BaSrPt (space group I4mm)
functional: PET-MAD-S 1.6 (machine-learned potential)
volume: 36 Å³ per atom

Zr₂Mo (space group C2/m), on the lattice of Ti2Mo
functional: vdW-DF-cx
density of states within about 0.2 eV of the Fermi level: 1.157 states/eV per atom
mean Fermi velocity: 4.561 10⁵ m/s